HSE06 + transition-state theory with a kT/h prefactor predicts that an In dangling bond (backed by two P and one O) near the interface of Al2O3 on In-terminated InP(001) (0.5 Å into the InP from interface 1, the upper cation-terminated (001) face of InP against Al2O3, total charge +1, reaction: In-H → bare In + H in a nearby bond) (remark: one path at one site in one model; the bonds that change differ from those named; not checked against measurements) has a log10 of the zero-point-corrected reverse rate per second (at 125 °C) of 4.6 and a log10 of the zero-point-corrected reverse rate per second (at 400 °C) of 8.2.